{"formula": "AsSeBr", "sg": "#186", "xc": "rev-vdW-DF2", "mean electron effective mass [m_e]": 0.40}
{"formula": "ZnIn2GeN4", "sg": "#121", "xc": "vdW-DF2", "elastic constant C44 [GPa]": 89.38, "Poisson's ratio (Hill average)": 0.267, "longitudinal speed of sound in a polycrystal [km/s]": 5.777, "transverse speed of sound in a polycrystal [km/s]": 3.256, "elastic Debye temperature [K]": 439.8}
{"formula": "BeCdHgTe3", "sg": "#8", "xc": "hybrid DFT (HSE06)", "formation energy [eV/atom]": -0.42}
{"formula": "tungsten hexachloride", "sg": "#162", "xc": "DD-r2SCANH", "theoretical band gap [eV]": 3.07}